Calculated properties

crystal  system  theory  remark  result
α-cristobalite SiO2(101) surface with 4.9 single silanol groups per nm²  O atom (in C5H7HfO2; bonded to H and Hf; accepting an H bond from O, donating an H bond to O; one of 2 alike) of the adsorbed product of the step O-Hf(C5H5)(NMe2)(OH)* + H2O → O-Hf(C5H5)(OH)2* + HNMe2 (earlier: HfCp(NMe2)3 binds at O-H and loses NMe2 as HNMe2, then H2O replaces the grafted group's NMe2 with OH, releasing HNMe2), surface coverage 0.61 nm⁻²  PBEsol ΔSCF on r2SCAN+rVV10 geometries  its lab check passed, but had no case like this; the product may have lower forms  core-level O 1s binding energy (from the vacuum level of the adsorbate-free surface, calibrated to one measured line) 537.38 eV; core-level O 1s binding-energy shift (relative to the substrate's own line) -0.56 eV
amorphous InGaZnO4 with 6.9 OH per nm²  surface O atom (bonded to 2 Ga and In, and to Zn of the adsorbate; 2.4 Å below the adsorbate-free surface's top heavy atom) beside intact adsorbed ZnCl2, coverage 0.86 per nm²  PBEsol ΔSCF on r2SCAN+rVV10 geometries  its lab check passed, but had no case like this; one small patch, and a learned potential made the glass; the surface is metastable, as it has a lower form; a bond of the surface opens  core-level O 1s binding energy (from the vacuum level of the adsorbate-free surface, calibrated to one measured line) 536.02 eV; core-level O 1s binding-energy shift (relative to the substrate's own line) 1.38 eV
hydroxyl-terminated α-Al2O3(0001) at a bridging OH coverage of 15.3 nm⁻²  surface O atom (bonded to 2 Al, and to Si of the adsorbate; accepting an H bond from O; 0.2 Å above the adsorbate-free surface's top heavy atom) beside the adsorbed product of the step O-SiMe2(NMe2)* + H2O → O-SiMe2(OH)* + HNMe2 (earlier: SiMe2(NMe2)2 binds at O-H and loses NMe2 as HNMe2), surface coverage 0.73 nm⁻²  PBEsol ΔSCF on r2SCAN+rVV10 geometries  its lab check passed, but had no case like this; the product may have lower forms  core-level O 1s binding energy (from the vacuum level of the adsorbate-free surface, calibrated to one measured line) 535.07 eV; core-level O 1s binding-energy shift (relative to the substrate's own line) 0.73 eV
TiN(001)/m-HfO2(010)/TiN(001) (+3.7 O/nm²)  O atom (bonded to 1 Ti at 1.82 Å and 1 Hf at 1.95 Å with an angle of 119°; 1.9 Å into the monoclinic HfO2(010) from the electrode's outer plane) in a stack  LAK ΔSCF on r2SCAN geometries  atoms' shifts narrowly missed their lab check; one small model of the interface; the oxide's binding energies are probably too high  core-level O 1s binding energy (from the Fermi level, calibrated to one measured line) 530.00 eV
clean (110) surface of RuAl  O atom (bonded to Ru, and to Al and 2 Ru of the surface; one of 4 alike) of intact adsorbed RuO4, surface coverage 1.00 nm⁻²  RPBE ΔSCF on r2SCAN+rVV10 geometries  its lab check passed, but had no case like this; partly dissociated, with a bond stretched by over 18%; at best metastable, as a reacted form is lower  core-level O 1s binding energy (from the Fermi level, calibrated to one measured line) 530.22 eV
Ir(111), with a quarter layer of O in fcc hollows (2×2)  surface O atom (bonded to Ir, and to Ta of the adsorbate; 0.7 Å above the adsorbate-free surface's top heavy atom) beside intact adsorbed TaCl5, coverage 0.98 per nm²  PBEsol ΔSCF on r2SCAN+rVV10 geometries  its lab check passed, but had no case like this; at best metastable, as a reacted form is lower; a bond of the surface opens  core-level O 1s binding energy (from the Fermi level, calibrated to one measured line) 530.00 eV
hydroxyl-covered monoclinic HfO2(-111) with OH densities of 2.3 nm⁻² (terminal) and 2.3 nm⁻² (bridging)  surface O atom (bonded to 3 Hf, and to Al of the adsorbate; 1.3 Å below the adsorbate-free surface's top heavy atom) beside intact adsorbed AlMe3, surface coverage 0.76 nm⁻²  HSE06 ΔSCF on r2SCAN+rVV10 geometries  its lab check passed, but had no case like this  core-level O 1s binding energy (from the vacuum level of the adsorbate-free surface, calibrated to one measured line) 535.24 eV; core-level O 1s binding-energy shift (relative to the substrate's own line) 0.05 eV
bare MgO(100)  O atom (bonded to 2 H, and to Mg of the surface; donating an H bond to O) of intact adsorbed H2O, coverage 0.71 per nm²  HSE06 ΔSCF on r2SCAN+rVV10 geometries  -  core-level O 1s binding energy (from the vacuum level of the adsorbate-free surface, calibrated to one measured line) 537.89 eV; core-level O 1s binding-energy shift (relative to the substrate's own line) 4.19 eV